Calculated properties

Task: estimate the PBE+U result for Gd3Ni7BP (space group P6_3/mmc, no. 194).
Answer: formation enthalpy -0.49 eV per atom

Task: estimate the GGA-PBEsol result for orthorhombic perovskite TiFeO3.
Answer: net magnetic moment μ 0.80 μB/atom

Q: What does GGA-PBE give for ordered Hf0.5Zr0.25Ti0.25S2 (space group P-42m, no. 111) (remark: doubtful)?
A: The hole effective mass (harmonic mean over directions) is 0.910 mₑ.

Q: What does GGA-PBEsol give for Ge2SnN4 (space group Cc, no. 9)?
A: The wavenumber of the lowest-lying optical phonon at the Brillouin zone centre (negative if imaginary) is 92.61 cm^-1.

Task: estimate the PET-OMat-S (machine-learned potential) result for Zn2GeSiN4 (space group P21) (+1.5% biaxial strain in the (100) plane).
Answer: strain energy per atom 5.719 meV per atom and average in-plane stress (σ_xx + σ_yy)/2 (tensile > 0) 5.353 GPa

Q: What does GGA-PBEsol give for Na2Zn2CSe (space group P4mm, no. 99) (+1.2% uniaxial strain along [001]) (remark: doubtful)?
A: The c is 7.133 angstrom and the maximum distance from Na to its first-shell neighbors is 3.066 angstrom.

Q: What does PET-OMat-S (machine-learned potential) give for Fe7CoMnNi5 (space group P4mm) (remark: without LO-TO splitting)?
A: The highest optical phonon frequency at Γ is 283 cm^-1.

Task: estimate the GGA-PBE result for ordered Mg0.5Hg0.5Te5 (space group C2/m, no. 12).
Answer: DOS within ~0.4 eV of E_F 0.325 states/eV per atom